First-principles data

Compound  Space group  Functional  Result
Ge center in Al36Ga12N48 at −1.5% lattice strain  -  VASP (PBEsol, Makov-Payne)  (+/−) level depth -0.0103 eV; U_eff 0.121 eV; optical ionization energy E_opt 1.65 eV
cubic Tc3As7  No. 229  DFT (r2SCAN)  volumetric mass density 8.07 g/cm3; energy above the lowest-energy combination of other phases 24 meV atom⁻¹; cohesive energy (E_coh) 4.12 eV atom⁻¹; N(EF) 0.46 per eV per atom
trigonal BiInAu3  No. 164  r2SCAN+rVV10  total magnetic moment per atom 0.00 Bohr magnetons per atom
orthorhombic HgPd2Ac2  No. 65  r2SCAN+rVV10  volume per atom 26.7 A^3/atom